Calculated properties

| Compound | Space group | Functional | Remark | Enthalpy of formation [eV/atom] |
|---|---|---|---|---|
| In3AlP3As | Cm | DFT (LDA) | doubtful: it includes the strain energy of another functional's geometry | -0.28 |